Calculated properties

At the DFT-LDA level, a sheet of TlBr (+0.8% biaxial strain in its plane) shows an ionization energy of 5.48 eV.

According to DFT-LDA, a freestanding sheet of Hf$_{2}$SnS$_{3}$Se$_{3}$ (remark: doubtful) has an ionization energy of 6.15 eV.